First-principles data

At the r2SCAN molecular dynamics level, the recoil ejection of F from the surface of initially clean TiN(100) with 5.6 F atoms added per nm² (topmost F, bonded to 1 surface Ti atom, initial velocity along the outward normal, 0.71 nm² supercell, T = 0 K) (remark: not checked against measurements; the fragment may still share charge with the slab where its flight was stopped) shows a recoil energy at the ejection threshold of 6.34 eV and a ratio of threshold recoil energy to frozen-atom removal energy of 1.05. At the r2SCAN+rVV10 level, wurtzite GaN with Zn on 2.08% of the cation sites and O on 2.08% of the anion sites (stress-free, one quasi-random Ga47ZnN47O cell) shows a mean BEC of O perpendicular to c of -2.55 e and an average Born effective charge of O, ∥ c of -2.78 e.